manganese diboride [P6/mmm, #191], shear strain of +6.75% between the [11-20] and [0001] directions by WC (remark: not the ground state) -> D(E) averaged from about 0.2 eV below to about 0.2 eV above E_F 0.335 states/eV per atom, average Fermi velocity 4.593 10⁵ m/s, spin polarization around the Fermi energy 0.84 %, maximum spin magnetic moment on a single atom 1.728 Bohr magnetons [experimental value: unstrained MnB2 (P6/mmm): ordered moment = 2.6 μB (for Mn, 77 K)]
SrZrTe3 [P63/mmc, #194], fixed BaZrTe3 cell by GGA-PBE (remark: doubtful) -> D(E) averaged from about 0.2 eV below to about 0.2 eV above E_F 0.410 states/eV per atom